antiperovskite Sr₃SnO was studied in optPBE-vdW, where its lowest q = 0 optical phonon frequency ν_opt (minus sign if imaginary) equals 80.66 cm^-1.